Simulation summary

Q: What does r2SCAN+rVV10 give for the Y8Si3AsTe4(0001) surface (space group R-3m) (outermost layer a half-occupied layer of Te, subsurface 4 Y)?
A: The average surface energy is 1.18 J/m² and the azimuthally averaged mean surface stress (tensile > 0) is 0.0 N/m.

Task: estimate the r2SCAN meta-GGA result for Ga on Hf's site next to Y on Zr's site in HfZrO4 (space group Pc) (an ordered alloy) (remark: the host may rearrange around Ga_Hf–Y_Zr(+2); the host may rearrange around Ga_Hf–Y_Zr(+1)).
Answer: transition level ε(+2/+1) measured from the VBM -0.23 eV

Task: estimate the r2SCAN meta-GGA result for AgMg2GaS4 (space group I-42m).
Answer: atomic volume 22.1 Å^3/atom

Q: What does r2SCAN+U give for FeMoO4 (space group P2/c)?
A: The shortest Mo–O distance is 1.78 Å and the shortest Fe–O distance is 2.04 Å.

Q: What does r2SCAN meta-GGA give for a vacancy of O next to a vacancy of O in HfSiO4 (space group I41/amd)?
A: The transition level ε(+4/+2) measured from the VBM is 2.39 eV, the transition level ε(+2/+1) measured from the VBM is 2.50 eV, the transition level ε(+1/0) measured from the VBM is 3.25 eV, the transition level ε(0/-2) measured from the VBM is 5.25 eV, the transition level ε(-2/-3) measured from the VBM is 5.67 eV and the transition level ε(-3/-4) measured from the VBM is 5.99 eV.

Q: What does r2SCAN on a learned potential's paths give for Ca migration by the vacancy mechanism in CaNi2P2 (space group I4/mmm) (path: the easiest)?
A: The migration barrier is 3.30 eV.

Q: What does r2SCAN+rVV10 with HSE06 band edges give for the point defect S_{i} in Cd2SeS (space group P3m1)?
A: The zero-phonon line for electron capture in charge state +1 is 1.47 eV, the Franck–Condon shift for electron capture at charge +1 is 0.35 eV, the mean phonon energy E_ph for capture of an electron by the +1 charge state is 32 meV, the lower limit of the Huang-Rhys parameter for electron capture at q = +1 is 11.1, the classical energy barrier to non-radiative electron capture by the defect in charge state +1 is 0.88 eV and the peak emission energy E_em for electron capture at charge +1 (if radiative) is 1.11 eV.

Q: What does r2SCAN+rVV10 give for the (010) surface of Cs4MnAs2S8 (space group P-1) (ending in Cs over S)?
A: The perpendicular relaxation of the outermost cesium atoms away from the slab's central plane is 0.44 Å.

Task: estimate the r2SCAN with HSE06 band edges result for an erbium dopant on a copper site in tetragonal Cu<sub>2</sub>S (remark: further charges may be stable; 4f levels left out).
Answer: transition level ε(+2/0) measured from the VBM 1.47 eV and transition level ε(+2/0) measured down from the CBM 0.26 eV

Q: What does r2SCAN meta-GGA give for the PbZr3O8(001) surface (space group I-42m) (outermost layer 2 O, subsurface 2 Zr, from the bulk band edges)?
A: The ionization energy is 8.05 eV.

Q: What does r2SCAN+rVV10 give for the (001) surface of V2S (space group P4/nmm) (ending in S over V)?
A: The surface energy per unit area is 0.29 J/m².

Task: estimate the r2SCAN+rVV10 with HSE06 band edges result for Ga7Se10 (space group R32).
Answer: p-type limit of E_F − E_V 0.34 eV and n-type pinning energy below the conduction band minimum 0.54 eV

Task: estimate the HSE06 hybrid DFT result for the point defect Ti_{i} in beta-barium orthotitanate.
Answer: transition level ε(-2/-3) measured from the VBM 5.74 eV and transition level ε(-2/-3) measured down from the CBM 0.02 eV

Task: estimate the r2SCAN meta-GGA result for the neutral point defect V_{Nb} in niobium gallium carbide MAX phase (μ_Nb at the Nb-rich limit).
Answer: E_f 3.42 eV

Q: What does r2SCAN with HSE06 band edges give for the point defect V_{S} in Ag2Sc2HfS6 (space group P-31m) (remark: further charges may be stable; The perfect crystal gains by a distortion that a defect or a carrier set off in another calculation, so it is probably unstable at 0 K, and these numbers are for the undistorted form)?
A: The transition level ε(+2/0) measured from the VBM is 0.89 eV and the transition level ε(+2/0) measured down from the CBM is 0.97 eV.

Q: What does r2SCAN meta-GGA give for the BaMg2Si2O7(11-2) surface (space group C2/c) (outermost layer Ba (out of BaO), subsurface Ba, O (out of BaO) and 4 O, from the bulk band edges)?
A: The electron affinity (EA) is 0.43 eV.